DFT results

1. Ru in Fm-3m, under a constant hydrostatic pressure of 4 GPa, in shear on (111) along [11-2], other stresses relaxed, stress and strain counted from the hydrostatic state: r2SCAN meta-GGA (remark: past the first instability in r2SCAN) strain enthalpy (at 10.5% shear strain) 71.4 meV/atom, strain enthalpy (at 14% shear strain) 125.7 meV/atom, strain enthalpy (at 17.5% shear strain) 190.9 meV/atom, strain enthalpy (at 21% shear strain) 262.7 meV/atom, strain enthalpy (at 24.5% shear strain) 335.1 meV/atom